Calculated properties

TlRb2CsCl4 (space group I4/mmm, No. 139) | r²SCAN | hole conductivity effective mass (directional harmonic mean): 0.759 m_0 | maximum phonon frequency at Γ (simulation cell): 148.5 cm-1
MgHgSi2P4 (space group I-4) | r²SCAN (remark: doubtful) | hole conductivity effective mass (directional harmonic mean): 0.392 m_0
Ag3TaS3Te (space group R3m) | rev-vdW-DF2 | hole conductivity effective mass (directional harmonic mean): 0.690 m_0
LaKSTe (space group R3m, No. 160) | WC | hole conductivity effective mass (directional harmonic mean): 0.574 m_0
Tl2Fr2I3Br (space group Pm, No. 6) | HSE06 (remark: doubtful) | hole conductivity effective mass (directional harmonic mean): 1.163 m_0
Na2CdGeSe4 (space group I-4) | PBEsol | hole conductivity effective mass (directional harmonic mean): 0.470 m_0 | modulus of rigidity (Hill average): 5.69 GPa | E_Hill: 15.82 GPa | elastic tensor component C11: 49.66 GPa | elastic tensor component C12: 23.76 GPa | elastic tensor component C13: 24.95 GPa
Pb2VBr6 (space group C2/m, No. 12) | rMS-RPBEl | hole conductivity effective mass (directional harmonic mean): 1.752 m_0 | largest local magnetic moment (spin contribution): 2.657 μ_B
Zn3PBrI2 (space group Pm, No. 6) | PBEsol | hole conductivity effective mass (directional harmonic mean): 0.403 m_0 | modulus of rigidity (Hill average): 14.47 GPa | E_Hill: 37.04 GPa | isotropic Poisson ratio (VRH): 0.280 | longitudinal sound velocity vl (polycrystalline): 3.151 km/s